Simulation summary

With optB86b-vdW, we obtain for BaAgGaGe₂ in I4̄m2 (remark: doubtful: it includes the strain energy of another functional's geometry) a formation energy of -0.4 eV per atom.

Calculations on a neutral Hg vacancy (V_Hg) in AgHg₂GaSe₄ in I4̄2m (supercell size: 32 atoms) with r2SCAN yield a mean outward shift of the defect site's first shell of neighbours of -0.262 Å and a largest shift of a host atom of 0.416 Å.

Calculations on the (010) face of Bi₄SeTe₅ in C2/m (film 4.3 angstroms in thickness) with HSE06 (remark: doubtful: it includes the strain energy of another functional's geometry) yield a surface energy of 0.2 J/m².

With HSEsol, we obtain for the (110) face of Ca₃MgIn₄ in P4/mmm (film 7.9 angstroms in thickness) a calculated band gap of 0.0 eV.

Calculations on the (110) face of FePtCu in Imm2 (film 8.6 angstroms in thickness) with HISS yield a magnetic moment of 1.2 μB per atom.

With HSE06+D3(BJ), we obtain for Cl at the Te position (Cl_Te) (site 1 of 3) in Ga₈Te₃Se₅ in Pm (substitution level 1/6) (remark: doubtful) a calculated widest gap near the Fermi level of 0.520 eV.

Calculations on a neutral Cu vacancy (V_Cu) (next to 4 Cu, 1 Ge and 7 Zn) in Cu₆Zn₅Ge in P2/m (24-atom supercell, referenced to the pure elements) with MACE-MPA-0 (machine-learned potential) yield a formation energy of 0.4 eV.

Calculations on the (110) face of Zr₂CrZn in P4/mmm (film 9.2 angstroms in thickness) with r2SCAN+SOC yield a work function of 4.1 eV.

With r2SCAN, we obtain for RuRhAl₁₂ in Amm2 a lattice constant a of 8.933 Å, a lattice constant b of 7.434 Å and a lattice constant c of 6.535 Å.

Calculations on CrMo₅Ge₂ in P4̄m2 with r2SCAN yield a formation energy of -0.1 eV per atom.

With r2SCAN, we obtain for Pd at the Co position (Pd_Co) in Ti₃Co in Cmcm (substitution level 1/6) a density of states within about 0.4 eV of the Fermi level of 1.198 states/eV per atom.

Calculations on Ti5In in Cmmm with OFR2 (remark: doubtful: it includes the strain energy of another functional's geometry) yield a formation energy of -0.1 eV per atom.

Calculations on HfTi₂ZrO in P4/mmm with AM05 yield a density of states within about 0.4 eV of the Fermi level of 0.928 states/eV per atom.

With PBEsol, we obtain for the (112̄0) face of V₄AgGaC₂ in P6̄m2 (film 7.2 angstroms in thickness) a surface energy of 2.9 J/m².

Calculations on the (110) face of Ba₃Zn₄Ge₂ in C2/m (film 16.5 angstroms in thickness) with r2SCAN+SOC yield a work function of 3.1 eV.

With PBEsol, we obtain for the (101) face of Rh₂AgZn₃ in P4/mmm (film 11.5 angstroms in thickness) a density of states within about 0.2 eV of the Fermi level of 0.396 states/eV per atom.

Calculations on In at the Au position (In_Au) in BaMg₂AuSi in I4mm (substitution level 1/5) with r2SCAN yield a lattice constant a of 4.602 Å, a lattice constant c of 11.77 Å, a mean distance from the doped site to its 5 nearest neighbours of 2.899 Å and a change in volume per atom of 1.799 %.

With r2SCAN, we obtain for Nb at the Si position (Nb_Si) (site 2 of 4) in silicon dioxide in P1 (doped with 25% niobium) a net spin moment of the cell of 1 μB.

With r2SCAN, we obtain for the (010) face of Na₃LiWO₅ in P1̄ (film 11.4 angstroms in thickness) a surface energy of 0.9 J/m².

With BEEF-vdW, we obtain for Pt at the Ru position (Pt_Ru) in Ta₂Ru in P3̄m1 (substitution level 1/12) a density of states within about 0.4 eV of the Fermi level of 0.642 states/eV per atom.

Calculations on the (100) face of Cd₃Zn₂S₃Se₂ in Imm2 (film 6.0 angstroms in thickness) with HSE06 yield a surface energy of 0.4 J/m².

Calculations on RbSnCl₂I in P2₁/m with PET-MAD-S 1.6 (machine-learned potential) yield a formation energy of -1.5 eV per atom.

Calculations on YBi₅Sc₂O₁₂ in P1 with r2SCAN yield a density of 7.523 g/cm³, a mean distance to the nearest neighbour of 2.139 Å, a lattice constant a of 6.727 Å, a lattice constant b of 6.826 Å, a lattice constant c of 6.873 Å and a mean distance from Y to its 6 nearest neighbours of 2.304 Å.

Calculations on the (112̄0) face of CoNiCuAl₂ in P3m1 (film 3.9 angstroms in thickness) with PET-OMat-S (machine-learned potential) yield a surface energy of 1.5 J/m².